Simulation summary

Within r²SCAN+rVV10, PtNbNBr4 in P4 is found to have a Br EFG V_zz of 43.43 10²¹ V/m², a Br quadrupolar asymmetry parameter η_Q of 0.40, a ⁷⁹Br NQR frequency of 166.3 MHz and a ⁷⁹Br NQCC of 324.1 MHz.
Within r²SCAN+rVV10, Cu2PtBr6 in R-3 is found to have a Br EFG V_zz of 47.27 10²¹ V/m², a Br quadrupolar asymmetry parameter η_Q of 0.57, a ⁷⁹Br NQR frequency of 185.7 MHz and a ⁷⁹Br NQCC of 352.8 MHz.
Within r²SCAN+rVV10, Tl2PdBr6 in R-3 is found to have a Br EFG V_zz of 52.54 10²¹ V/m², a Br quadrupolar asymmetry parameter η_Q of 0.00, a ⁷⁹Br NQR frequency of 196.1 MHz and a ⁷⁹Br NQCC of 392.1 MHz.
CuBr2Cl5 in P2/c was studied in r²SCAN+rVV10, where its Br EFG V_zz equals 121.46 10²¹ V/m², its Br quadrupolar asymmetry parameter η_Q equals 0.04, its ⁷⁹Br NQR frequency equals 453.4 MHz and its ⁷⁹Br NQCC equals 906.7 MHz.
K2PtBr4 in P4/mmm was studied in r²SCAN, where its Br EFG V_zz equals 39.98 10²¹ V/m², its Br quadrupolar asymmetry parameter η_Q equals 0.09, its ⁷⁹Br NQR frequency equals 149.4 MHz and its ⁷⁹Br NQCC equals 298.4 MHz.
BrF3 in Cmc21 was studied in r²SCAN+rVV10, where its Br EFG V_zz equals -157.88 10²¹ V/m², its Br quadrupolar asymmetry parameter η_Q equals 0.08, its ⁷⁹Br NQR frequency equals 589.89 MHz and its ⁷⁹Br NQCC equals 1178.45 MHz.
Within r²SCAN+rVV10, AuBr2Cl in I4/mcm is found to have a Br EFG V_zz of 74.33 10²¹ V/m², a Br quadrupolar asymmetry parameter η_Q of 0.13, a ⁷⁹Br NQR frequency of 278.2 MHz and a ⁷⁹Br NQCC of 554.8 MHz.
Within r²SCAN+rVV10, PdGa2Br8 in C2/m is found to have a Br EFG V_zz of 45.53 10²¹ V/m², a Br quadrupolar asymmetry parameter η_Q of 0.00, a ⁷⁹Br NQR frequency of 169.93 MHz and a ⁷⁹Br NQCC of 339.86 MHz.
Se2Br2 in Pbcn was studied in r²SCAN+rVV10, where its Br EFG V_zz equals 70.83 10²¹ V/m², its Br quadrupolar asymmetry parameter η_Q equals 0.04, its ⁷⁹Br NQR frequency equals 264.4 MHz and its ⁷⁹Br NQCC equals 528.7 MHz.
CuAuBr4 in P4_2/m was studied in r²SCAN+rVV10, where its Br EFG V_zz equals 49.94 10²¹ V/m², its Br quadrupolar asymmetry parameter η_Q equals 0.54, its ⁷⁹Br NQR frequency equals 195.1 MHz and its ⁷⁹Br NQCC equals 372.8 MHz.
Within r²SCAN+rVV10, AgAuBr4 in I4/mcm is found to have a Br EFG V_zz of 56.16 10²¹ V/m², a Br quadrupolar asymmetry parameter η_Q of 0.37, a ⁷⁹Br NQR frequency of 214.2 MHz and a ⁷⁹Br NQCC of 419.2 MHz.